Formula, Symmetry, Case, Theory, Density of states within about 0.4 eV of the Fermi level [states/eV per atom]
Zr₃NbN₄, R3̄m, "Mo substituting for Nb, 1 in 4", r²SCAN, 0.344